vacant O site near the interface of SiO$_{2}$ on both polar faces of Al$_{0.25}$Ga$_{0.75}$N, 1.4 Å into the amorphous SiO2 from interface 1, the metal face, (0001), of Al0.25Ga0.75N against SiO2, at a site bonded to 1 Ga + 2 Si / HSE06 (remark: one site in one model; a metastable level; includes a wider rearrangement of the stack; this method missed its lab check) / transition level above valence band of Al0.25Ga0.75N (-1/-2): 2.94 eV / transition level below conduction band of Al0.25Ga0.75N (-1/-2): 0.77 eV / transition level above valence band of amorphous SiO2 (-1/-2): 3.94 eV / transition level below conduction band of amorphous SiO2 (-1/-2): 3.53 eV
Mg_Ga centre near the interface of Al$_{2}$O$_{3}$-capped Al$_{0.25}$Ga$_{0.75}$N(0001), 3.5 Å into the Al0.25Ga0.75N from interface 1, the Ga face, (0001), of Al0.25Ga0.75N against Al2O3 / TASK (remark: one site in one model; one charge is only metastable; involves a charge at which the stack's own anions bond to each other; the same calculation in HSE06 missed its lab check) / transition level above valence band of Al0.25Ga0.75N (+1/0): -0.81 eV
an Al vacancy near the interface of Si3N4 on the polar faces of Al0.25Ga0.75N, 5.8 Å into the Al0.25Ga0.75N from interface 1, the metal face, (0001), of Al0.25Ga0.75N against Si3N4, at a site bonded to 4 N / HSE06 (remark: one site in one model; a metastable level; the defect moves or rebonds away from this site; a broken-symmetry spin state; this method missed its lab check) / transition level above valence band of Al0.25Ga0.75N (+2/+1): 0.82 eV / transition level below conduction band of Al0.25Ga0.75N (+2/+1): 2.90 eV / transition level above valence band of amorphous Si3N4 (+2/+1): -0.01 eV / transition level below conduction band of amorphous Si3N4 (+2/+1): 4.45 eV